First-principles data

Crystal, Functional, Ideal work of separation [J m⁻²], Smallest cross-interface atomic separation [angstrom], Interface dipole Δ [eV]
orthorhombic La4O4Se3(110) on cubic CaTe(100), r²SCAN+rVV10, 0.671, 2.18, -0.194
"cubic SrTiO3(100) on cubic ZrOS(100), coincidence cell 2", r²SCAN+rVV10, 2.30, 1.92, -0.398
"hexagonal LiO(11-20) on t-ZrO2(100), coincidence cell 2", r²SCAN+rVV10, 1.64, 1.84, -1.01
"cubic NaBr(110) on rhombohedral RbDyS2(10-14), coincidence cell 2", r²SCAN+rVV10, 0.436, 2.69, -0.196